formula	symmetry	system	functional	result
ZnGaSnSb3	Imm2	-	r2SCAN+rVV10	degree of elongation of the equilibrium particle shape 1.03; equilibrium morphology flatness 1.01; relative area of the most exposed facet family in the Wulff construction 25 %; Wulff-shape surface energy Σγ_hkl A_hkl/ΣA_hkl 0.648 J/m²; formation energy E_f of 5 nm NPs 0.060 eV atom⁻¹; ECS sphericity 0.97
ZrNb5C5	C2/m	dilute Se impurity	r²SCAN	E_sol(Se_C) 1.09 eV; C-site substitutional solution enthalpy of Se at solute saturation 3.62 eV; Se_C defect relaxation volume ΔV_rel 11.6 Å³